First-principles data

With HSE06 on r2SCAN geometries, we obtain for a Zn atom (neighbours O at 1.90, 1.92, 1.92 and 2.03 Å; nearest metal Zn at 2.88 Å; 2.3 Å from the defect) at interstitial H (charge +1; as a hydroxyl; nearest metals Zn at 2.3 Å, Zn at 2.3 Å, Zn at 2.4 Å, Zn at 2.6 Å and Zn at 2.9 Å) in amorphous gallium-zinc oxide (1:5 Ga:Zn) (remark: such values missed their lab check; a learned potential made the glass) a quadrupole coupling C_Q of ⁶⁷Zn of 23.1 MHz and a field-gradient asymmetry η of 0.54.
With LAK on r2SCAN geometries, we obtain for a Zn atom (bonded to 4 O; to 5 O without the defect; 3.48 Å from the defect) at an O vacancy with one H 3.0 Å away (charge -1; as H on metal; the missing O was bonded to 1 In and 3 Zn; the metals nearest to the vacant site are Zn at 1.4 Å, Zn at 1.5 Å, In at 2.1 Å, Zn at 2.5 Å and Zn at 3.2 Å) in amorphous indium-zinc oxide (1:3 In:Zn) (remark: such values missed their lab check; a learned potential made the glass; it may ionize in a larger cell; metals trap two of the electrons, and in HSE06 such forms are almost never as stable as charge +1) a quadrupole coupling C_Q of ⁶⁷Zn of 31.6 MHz.
Calculations on a Zn atom (bonded to 4 O; 2.95 Å from the defect) at an O vacancy holding one H (charge +1; as H on metal; the missing O was bonded to 2 In and 1 Zn; nearest metals Zn at 2.0 Å, In at 2.1 Å, In at 2.5 Å, Zn at 2.8 Å and Zn at 3.2 Å) in amorphous indium-zinc oxide (1:5 In:Zn) with DFT (r2SCAN) (remark: such values missed their lab check; a learned potential made the glass) yield a quadrupole coupling C_Q of ⁶⁷Zn of 35.0 MHz and a field-gradient asymmetry η of 0.22.
Calculations on a Zn atom (bonded to 4 O; 2.48 Å from the defect) (the lower in coupling of 2 such) at interstitial H (charge -1; as a hydroxyl; nearest metals Zn at 2.5 Å, Zn at 2.5 Å, Zn at 2.5 Å, Zn at 2.8 Å and Ga at 3.2 Å) in In-Ga-Zn oxide (amorphous, 1:1:4 metal atomic ratio) with HSE06 on r2SCAN geometries (remark: such values missed their lab check; a learned potential made the glass; it may ionize in a larger cell; metals trap two of the electrons, and in HSE06 such forms are almost never as stable as charge +1) yield a quadrupole coupling C_Q of ⁶⁷Zn of -16.8 MHz.
With LAK on r2SCAN geometries, we obtain for a Zn atom (bonded to 4 O; 3.30 Å from the defect) at an O vacancy holding two H (charge 0; as two H on metals; the missing O was bonded to 2 Ga and 1 Zn; nearest metals Ga at 1.7 Å, Ga at 2.0 Å, Zn at 2.4 Å, Zn at 3.0 Å and Zn at 3.3 Å) in amorphous gallium-zinc oxide (1:1 Ga:Zn) (remark: such values missed their lab check; a learned potential made the glass) a quadrupole coupling C_Q of ⁶⁷Zn of -18.5 MHz.
With HSE06 on r2SCAN geometries, we obtain for a Zn atom (bonded to 4 O; 3.78 Å from the defect) at an O vacancy holding one H (charge +1; as H on metal; the missing O was bonded to 1 In and 2 Zn; nearest metals Zn at 1.8 Å, In at 2.0 Å, Zn at 2.6 Å, Zn at 3.4 Å and Zn at 3.4 Å) in In-Ga-Zn oxide (amorphous, 2:1:3 metal atomic ratio) (remark: such values missed their lab check; a learned potential made the glass) a quadrupole coupling C_Q of ⁶⁷Zn of 26.2 MHz.
Calculations on a Zn atom (bonded to 4 O at 1.89 to 2.02 Å) (the lower in coupling of 2 such) in amorphous gallium-zinc oxide (1:2 Ga:Zn) (undefected host, quenched structure no. 7) with r2SCAN with semicore states (remark: such values missed their lab check; a learned potential made the glass) yield a quadrupole coupling C_Q of ⁶⁷Zn of -20.0 MHz.
With r2SCAN with semicore states, we obtain for a Zn atom (bonded to 4 O at 1.95 to 2.02 Å) in amorphous indium-zinc oxide (1:2 In:Zn) (undefected host, quenched structure no. 5) (remark: such values missed their lab check; a learned potential made the glass) a quadrupole coupling C_Q of ⁶⁷Zn of -12.1 MHz.
Calculations on a Zn atom (bonded to 3 O; to 4 O without the defect; 1.99 Å from the defect) at an O vacancy holding one H (charge -1; as H on metal; the missing O was bonded to 1 In, 1 Ga and 2 Zn; nearest metals Zn at 1.5 Å, Ga at 1.7 Å, Zn at 2.0 Å, In at 2.6 Å and Ga at 3.5 Å) in In-Ga-Zn oxide (amorphous, 1:3:6 metal atomic ratio) with HSE06 on r2SCAN geometries (remark: such values missed their lab check; a learned potential made the glass; metals trap two of the electrons, and in HSE06 such forms are almost never as stable as charge +1) yield a quadrupole coupling C_Q of ⁶⁷Zn of 30.8 MHz.